[GGA-PBEsol] LiBPbO₄ (I4̄, #82): bulk modulus = 76 GPa
[SevenNet-0 (machine-learned potential)] CdZnO₂ (R3̄m, #166): bulk modulus = 156 GPa
[PET-OMAD-S (machine-learned potential)] Hf₂WMoSi₈ (Cmm2, #35): bulk modulus = 163 GPa
[SevenNet-l3i5 (machine-learned potential)] C (Fd-3m): bulk modulus = 451 GPa; vs experiment: bulk modulus 443 GPa (diamond, polycrystal, CVD diamond)